Crystal, Space group, Functional, Remark, Result
Lu3Pt2NiBi3, Imm2, PBEsol, doubtful, Voigt–Reuss–Hill shear modulus 46.82 GPa; isotropic Young's modulus in the Voigt–Reuss–Hill (VRH) scheme 121.7 GPa; isotropic Poisson ratio (VRH) 0.299; vL (polycrystal) 3.550 km/s; aggregate shear-wave velocity VS 1.900 km/s; Debye temperature from elastic wave velocities 222.9 K
ZnSn3Te4, #221, PET-MAD-S 1.6 (machine-learned potential), -, Voigt–Reuss–Hill shear modulus 23.36 GPa; isotropic Young's modulus in the Voigt–Reuss–Hill (VRH) scheme 58.92 GPa; highest Gamma-point phonon wavenumber of the calculated cell 81.62 cm⁻¹; isotropic Poisson ratio (VRH) 0.261; vL (polycrystal) 3.363 km/s; aggregate shear-wave velocity VS 1.912 km/s